Computed values

crystal; space group; system; method; result
monoclinic Cd3ZnTe2Se2; Pm; -; Stillinger-Weber (force field); "shear modulus (Hill average) 25.82 GPa; Young's modulus (Hill average) 66.53 GPa; highest zone-centre vibration of the computed cell 292.2 cm⁻¹"
monoclinic Sn2Si3Ge3; P21; 2/2 SL; SevenNet-l3i5 (machine-learned potential); "shear modulus (Hill average) 26.19 GPa; Young's modulus (Hill average) 68.73 GPa"